crystal, symmetry, case, method, result
PtNi₃GeSi₃, No. 6, -, r2SCAN, DOS within ~0.2 eV of E_F 0.292 states/eV per atom
TaP, P-6m2, -, SCAN, DOS within ~0.2 eV of E_F 0.141 states/eV per atom
hexagonal close-packed Ti, -, -, r2SCAN, DOS within ~0.2 eV of E_F 0.899 states/eV per atom; average band velocity magnitude at E_F 3.170 10⁵ m/s
CdSiSb₂, No. 123, cell parameters taken from CuSiSb₂, rev-vdW-DF2, DOS within ~0.2 eV of E_F 0.464 states/eV per atom